SiI2N(CH3)2 on the Mo/Si-terminated (110) surface of tetragonal MoSi2 | rev-vdW-DF2 (remark: an adsorbate has partly split; some starts fell apart, so it may be short-lived) | nearest surface Mo distance from adsorbate Si: 2.46 angstrom | nearest-neighbour distance from adsorbate Si to surface Si: 2.92 angstrom | nearest surface Mo distance from adsorbate I: 2.88 angstrom | longest C-N bond length in the adsorbate: 1.46 angstrom | intra-adsorbate N–Si bond length: 1.71 angstrom | longest Si-I bond length in the adsorbate: 2.95 angstrom